DFT results

Formula & Space group & Case & Theory & ¹¹⁹Sn Mössbauer isomer shift [mm/s] \\
\hline
Li2Sn2S3 & C2/m & - & r2SCAN+rVV10, calibrated & 3.50 \\
SnTe5 & P2/m & - & r2SCAN+rVV10, calibrated & 2.65 \\
MgPt2Sn2 & Pmmn & - & r2SCAN+rVV10, calibrated & 1.71 \\
chalcopyrite zinc tin phosphide & I-42d & - & r2SCAN+rVV10, calibrated & 1.62 \\
LuIrSn & P-62m & element: Sn & r2SCAN, calibrated & 1.57 \\